DFT results

We ran LDA on Pb5Se4Te (space group R-3m) (remark: doubtful: the gap is so narrow that the bands may be inverted) and found that its m_e* is 0.10 m_0. We ran PBEsol on the (010) surface of CdAs (space group Pbca) (11.7 Å film) and found that its ⟨d_NN⟩ is 2.547 angstrom, its film thickness measured between the outermost atomic centers is 9.474 angstrom and its shortest nearest-neighbor distance is 2.453 angstrom. When the LaCuOSe(100) surface (space group P4/nmm) (4.0 Å thick) is calculated with HSE06, the E_vac − E_VBM is 4.5 eV. We ran PBE on the (11-20) surface of ScAlO3 (space group R3c) (7.6 Å film) and found that its E_vac − E_VBM is 6.6 eV.